Calculated properties

Compound, Space group, Case, Theory, Result
TiTa2Cr, No. 123, -, DFT (PBEsol), electronic DOS in a window of about ±0.2 eV centered on the Fermi energy 1.513 states/eV per atom; avg. Fermi velocity vF 3.454 10⁵ m/s
YCu3Ge, No. 99, lattice fixed to that of YPt3Ge, GAM, electronic DOS in a window of about ±0.2 eV centered on the Fermi energy 0.667 states/eV per atom
SnCN2, P63/mmc, -, DFT (r2SCAN), electronic DOS in a window of about ±0.2 eV centered on the Fermi energy 0.041 states/eV per atom
fcc Ca, -, "ε_[111] = +1.5%, uniaxial", HSEsol, electronic DOS in a window of about ±0.2 eV centered on the Fermi energy 0.961 states/eV per atom; avg. Fermi velocity vF 5.599 10⁵ m/s